[HSE06 ΔSCF on r²SCAN+rVV10 geometries] AlN(0001), with OH on three in four of the top Al atoms and H2O on the rest, Cl atom (no bond to the surface; accepting 3 H bonds from O) of reacted SiH2Cl2 (split into ClH2Si (on O) and Cl (with no bond to the surface)), coverage 1.00 per nm² (remark: its lab check passed, but had no case like this; the slab has an unscreened polarization field; the surface is metastable, as it has a lower form; the slab's own field lowers the top's lines by roughly 0.55 eV against the substrate's; other products may be lower): EB(Cl 2p3/2) (adsorbate-free surface E_vac = 0, calibrated to one experimental line) = 202.27 eV
[PBEsol ΔSCF on r²SCAN+rVV10 geometries] hydroxylated (0001) surface of wurtzite ZnO with 5.6 bridging OH groups per nm², Cl atom (in ClH2Si; bonded to Si) of reacted SiH2Cl2 (split into ClH2Si (on O) and Cl (on Zn)), adsorbed at a surface density of 0.92 × 10¹⁴ per cm² (remark: its lab check passed, but had no case like this; the slab has an unscreened polarization field; the slab's own field lowers the top's lines by roughly 0.2 eV against the substrate's; other products may be lower): EB(Cl 2p3/2) (adsorbate-free surface E_vac = 0, calibrated to one experimental line) = 203.12 eV